Within r2SCAN+rVV10, a (20-1)-oriented surface of monoclinic Pb<sub>2</sub>WO<sub>5</sub> (No. 12) is found to have a surface energy of 0.5 J/m2.
Within r²SCAN, C15 CaNi<sub>2</sub> (No. 227) (face: (1 1 1)) is found to have a surface energy of the lowest termination of (111) of 0.87 J/m² and a work function of the lowest termination of (111) of 2.92 eV.
tetragonal Zr<sub>3</sub>Pd<sub>4</sub>Bi<sub>4</sub> (No. 121) was studied in r²SCAN, where its magnetic moment equals 0.0 μB/atom.
The (310) surface of Cs3Ta(O2)4 (I-42m) was studied in r²SCAN, where its surface energy equals 0.3 J/m2.
monoclinic CuMgInTe<sub>3</sub> (No. 8) was studied in r2SCAN+rVV10, where its energy of the cheapest swap of two unlike atoms equals 0.11 eV.
Within r2SCAN+rVV10, monoclinic AgGa<sub>15</sub>Ge<sub>4</sub>Sb<sub>8</sub>Te<sub>4</sub> (No. 8) is found to have a density of 5.55 g/cm³, an energy above competing phases of 52 meV/atom, a cohesive energy of 3.20 eV/atom and a states at Fermi level of 0.15 per eV per atom.
The (100) surface of DyCu4Al8 (I4/mmm) was studied in r²SCAN (remark: on the Al side of (100), next to Al and Cu), where its barrier to splitting gaseous H2 in r2SCAN equals 0.479 eV, its energy of H2's fragments side by side in r2SCAN equals -0.43 eV and its transition-state energy for splitting H2 in r2SCAN equals 0.48 eV.
A (11-20)-oriented surface of rhombohedral double perovskite La<sub>2</sub>NiMnO<sub>6</sub> was studied in r²SCAN, where its surface energy equals 1.3 J/m2.